Computed values

Sn₁₂Ni₅ (P4/mmm) by r2SCAN => G 35 GPa, modulus of elasticity 92 GPa
Co3Cu4 (I4/mmm) by r2SCAN (remark: the magnetic order is undecided) => net magnetization 0.0 μ_B/atom